| Formula | Space group | System | Functional | Remark | Enthalpy of formation [eV per atom] | expt. |
|---|---|---|---|---|---|---|
| Zn2HfGeO6 | R3, rhombohedral | - | revPBE | doubtful: it includes the strain energy of another functional's geometry | -1.9 | - |
| GaIn2PAs2 | P3m1 | - | LDA | - | -0.2 | - |
| NaFeO2 (sodium iron oxide) | P41212, tetragonal | started as P212121 | SCAN | not the ground state; doubtful: it includes the strain energy of another functional's geometry | -1.7 | Na2Fe2O4 (phase not stated): formation enthalpy = -1330.5 kJ/mol (298 K) |
| Li2AuCl3 (lithium gold chloride) | P-3m1, trigonal | - | PET-OMAD-S (machine-learned potential) | - | -1.1 | - |
| Bh-ordered CoPt | - | - | PET-OMat-S (machine-learned potential) | - | 0.0 | CoPt (P4/mmm): formation enthalpy = -26.8 kJ/mol, or -0.139 eV/atom (ordered) |
| SnSi2Ge3 | Cm | Cm order | PET-OMat-S (machine-learned potential) | - | 0.1 | - |
| SrSnO3 | Cmcm | - | PBE | - | -2.2 | - |
| GeSi4C5 | P3m1, trigonal | - | r2SCAN | - | -0.2 | - |
| Ni8GeSi7 | Pm, monoclinic | - | r2SCAN | - | -0.4 | - |
| Pt4S3Se3Te2 | Pm, monoclinic | - | LDA | doubtful: it includes the strain energy of another functional's geometry | -0.4 | - |
| NiSi (nickel silicide) | Fm-3m, cubic | - | LDA | doubtful: it includes the strain energy of another functional's geometry | 0.0 | NiSi (Pnma): formation enthalpy = -89.6 kJ/mol, or -0.464 eV/atom (298 K) |
| TiN (titanium nitride) | - | - | PW91 | - | -1.8 | formation enthalpy = -80.5 kcal/mol (face-centred cubic) |
| bixbyite In2O3 | Ia-3, cubic | - | optB88-vdW | doubtful: it includes the strain energy of another functional's geometry | -1.8 | formation enthalpy = -930.9 kJ/mol, or -1.93 eV/atom (298 K) |
| high-pressure clinoenstatite (MgSiO3) | - | - | PBEsol | - | -2.9 | MgSiO3 (phase not stated): formation enthalpy = -370.2 kcal/mol (298 K) |
| SnSiO4 | C2, monoclinic | - | PBEsol | doubtful: it includes the strain energy of another functional's geometry | -2.0 | - |
| PtNiGe (platinum nickel germanide) | Pm, monoclinic | - | PBEsol | - | -0.4 | - |